formula, symmetry, system, theory, result, expt.
Sc3Ga, P63/mmc, -, r2SCAN, density 4.03 g/cm³; energy above competing phases 28 meV/atom; cohesive energy 4.11 eV/atom; states at Fermi level 0.72 per eV per atom, -
SnIn₄Te₇, #31, -, r²SCAN+rVV10, density 5.40 g/cm³; energy above competing phases 37 meV/atom; cohesive energy 2.99 eV/atom, -
ZrSr₂N₂, #164, -, r²SCAN+rVV10, density 5.02 g/cm³; energy above competing phases 116 meV/atom; cohesive energy 5.09 eV/atom; states at Fermi level 0.35 per eV per atom, -
SnCeOS₂, #129, -, r2SCAN, density 5.46 g/cm³; energy above competing phases 10 meV/atom; cohesive energy 5.16 eV/atom; states at Fermi level 0.89 per eV per atom, -
In₂Ag₂SiS₆, #9, -, r2SCAN, density 4.34 g/cm³; energy above competing phases -8 meV/atom; cohesive energy 3.63 eV/atom, "density = 4.443 g/cm³ (monoclinic, X-ray density)"
Ba₃GeO₅, #140, -, r²SCAN+rVV10, density 6.12 g/cm³; energy above competing phases -16 meV/atom; cohesive energy 5.59 eV/atom, Ba3GeO5 (tetragonal): density = 5.79 g/cm³
ScRh2Sn2, Pmmn, -, r2SCAN, density 8.48 g/cm³; energy above competing phases 25 meV/atom; cohesive energy 5.06 eV/atom; states at Fermi level 0.31 per eV per atom, -
Sr₈O₉, #71, no spin, r²SCAN+U, density 4.86 g/cm³, -
SnZr₃C, #63, -, r2SCAN, density 7.06 g/cm³; energy above competing phases -19 meV/atom; cohesive energy 6.38 eV/atom; states at Fermi level 0.48 per eV per atom, -
ThTb₃C₂, #166, -, vdW-DF3-opt2, density 8.87 g/cm³; states at Fermi level 1.21 per eV per atom, -
Ir₇FeSr₂₄O₄₈, #2, -, r2SCAN, density 6.33 g/cm³; energy above competing phases 5 meV/atom; cohesive energy 5.24 eV/atom, -
SrSiF₆, #148, -, r2SCAN, density 3.48 g/cm³; energy above competing phases 31 meV/atom; cohesive energy 5.25 eV/atom, -
Mo₂In₁₈NiO₃₆, #1, -, r2SCAN, density 6.90 g/cm³; energy above competing phases 78 meV/atom; cohesive energy 4.56 eV/atom, -
SnGa₂MgAs₄, #121, -, r²SCAN+rVV10, density 4.87 g/cm³; energy above competing phases 24 meV/atom; cohesive energy 3.35 eV/atom, -
alpha-AlCaF₅, -, -, r2SCAN, density 2.94 g/cm³; energy above competing phases 5 meV/atom; cohesive energy 5.46 eV/atom, -
CaB2C6, Fmm2, -, r2SCAN, density 2.17 g/cm³; energy above competing phases 42 meV/atom; cohesive energy 6.89 eV/atom, -
Yb3Al5O12, Ia-3d, -, r2SCAN, density 6.64 g/cm³; energy above competing phases -37 meV/atom; cohesive energy 6.32 eV/atom, density = 6.62 g/cm³ (garnet)
Rh₃Se₈, #148, -, r²SCAN+rVV10, density 7.28 g/cm³; energy above competing phases -45 meV/atom; cohesive energy 4.03 eV/atom; states at Fermi level 0.29 per eV per atom, -
Tb₃Se₄, #220, -, r²SCAN+rVV10, density 8.09 g/cm³; energy above competing phases 84 meV/atom; states at Fermi level 0.65 per eV per atom, -
In32GeP31, P-43m, -, r²SCAN+rVV10, density 4.77 g/cm³; energy above competing phases 16 meV/atom; cohesive energy 3.43 eV/atom; states at Fermi level 0.17 per eV per atom, -
rock salt LuS, #225, -, r²SCAN+rVV10, density 9.02 g/cm³; cohesive energy 5.95 eV/atom; states at Fermi level 0.40 per eV per atom, -
Li3Ag3Sn2, R3m, -, r2SCAN, density 6.79 g/cm³; energy above competing phases 28 meV/atom; cohesive energy 2.74 eV/atom; states at Fermi level 0.25 per eV per atom, -
Y5Pt2Bi, I4/mcm, -, r2SCAN, density 8.25 g/cm³; energy above competing phases 8 meV/atom; cohesive energy 5.31 eV/atom; states at Fermi level 0.80 per eV per atom, -
ZrCuKTe₃, #11, -, r²SCAN+rVV10, density 5.36 g/cm³; energy above competing phases -29 meV/atom; cohesive energy 4.02 eV/atom, -